First-principles data

[DFT (PBEsol)] MgSi9C9 [P3m1, No. 156]: shear modulus = 169 GPa, E = 396 GPa
[r2SCAN+rVV10] Si2Te3 [P-31m, No. 162]: shear modulus = 15 GPa, E = 39 GPa
[DFT (r2SCAN)] Sc2GaAl5 [I4mm, No. 107]: shear modulus = 69 GPa, E = 165 GPa
[DFT (r2SCAN)] Bi2TiO5 [Cmc21]: shear modulus = 39 GPa, E = 88 GPa
[DFT (r2SCAN)] Sc6HfZr6TaN16 [R-3m, No. 166]: shear modulus = 157 GPa, E = 379 GPa
[r2SCAN+rVV10] AgAl3As2Te2 [P-4m2, No. 115]: shear modulus = 25 GPa, E = 66 GPa
[DFT (r2SCAN)] LaMg2NbN4 [I-42m]: shear modulus = 52 GPa, E = 136 GPa
[DFT (r2SCAN)] LiTaFe2Si2 [P-3m1, No. 164]: shear modulus = 75 GPa, E = 175 GPa
[r2SCAN+rVV10] As2Se2S [C2/m]: shear modulus = 20 GPa, E = 47 GPa
[DFT (r2SCAN)] BaSr3Sc2Ga2O10 [Ama2]: shear modulus = 49 GPa, E = 127 GPa
[DFT (r2SCAN)] Pb7Bi4Te11Se2 [P-1]: shear modulus = 19 GPa, E = 46 GPa
[r2SCAN+U] Ca3Fe7Si6O24 [C2]: shear modulus = 77 GPa, E = 198 GPa
[DFT (r2SCAN)] VRu2Rh8Ir [I4/mmm, No. 139]: shear modulus = 175 GPa, E = 438 GPa
[DFT (PBEsol)] SrPd2Al2 [I4/mmm, No. 139]: shear modulus = 20 GPa, E = 55 GPa
[r2SCAN+U] Tl2VO3 [Pnma, No. 62]: shear modulus = 13 GPa, E = 33 GPa
[DFT (r2SCAN)] Na4Ga3Ge3O12Cl [P-43n, No. 218]: shear modulus = 21 GPa, E = 56 GPa
[r2SCAN+U] LaGdCuTiO6 [P1, No. 1]: shear modulus = 72 GPa, E = 184 GPa
[DFT (r2SCAN)] CaHgO2 [R-3m, No. 166]: shear modulus = 17 GPa, E = 47.4 GPa
[r2SCAN+rVV10] (OF2)(CF4) [Cm, No. 8]: shear modulus = 5 GPa, E = 13 GPa
[DFT (r2SCAN)] Mg5Zn(NO3)(OH)7F4 [P21, No. 4]: shear modulus = 24 GPa, E = 60 GPa
[r2SCAN+rVV10] Mg4PdPtAg2 [P4/mmm]: shear modulus = 36 GPa, E = 96 GPa
[r2SCAN+U+rVV10] TiCl2 [Cmcm, No. 63]: shear modulus = 16 GPa, E = 39 GPa
[DFT (r2SCAN)] GdTa7O19 [P-6c2]: shear modulus = 53 GPa, E = 147 GPa
[DFT (r2SCAN)] Lu2IrB2 [P4/mbm, No. 127]: shear modulus = 108 GPa, E = 266 GPa
[DFT (r2SCAN)] Mg2VCO2 [I4/mmm, No. 139]: shear modulus = 156 GPa, E = 371 GPa
[DFT (r2SCAN)] SiOS [I-43m, No. 217]: shear modulus = 11 GPa, E = 24 GPa
[r2SCAN+U] Ti2GeO6 [P42/mnm, No. 136]: shear modulus = 126 GPa, E = 321 GPa
[r2SCAN+rVV10] Hg3TeI4 [Cc, No. 9]: shear modulus = 5 GPa, E = 13 GPa
[r2SCAN+rVV10] In4Sb3P [Pmm2]: shear modulus = 24 GPa, E = 63 GPa
[r2SCAN+rVV10] GeSb2Te [R3m, No. 160]: shear modulus = 21 GPa, E = 50 GPa
[DFT (r2SCAN)] BeZrO3 [R-3c, No. 167]: shear modulus = 101 GPa, E = 261 GPa
[DFT (r2SCAN)] MoSiC2 [R3m]: shear modulus = 166 GPa, E = 414 GPa